DFT results

compound & symmetry & theory & volume per atom [A^3/atom] \\
\hline
ordered Cd$_{0.25}$Zn$_{0.75}$S & P$\bar{4}$3m & MACE-MPA-0 (machine-learned potential) & 21.6 \\
PtPdGeSi & Pm & PET-OMAD-S (machine-learned potential) & 15.3 \\